Formula; Symmetry; Functional; ΔEf [eV atom⁻¹]
CuAlSeTe; Cc; PET-OMat-S (machine-learned potential); -0.47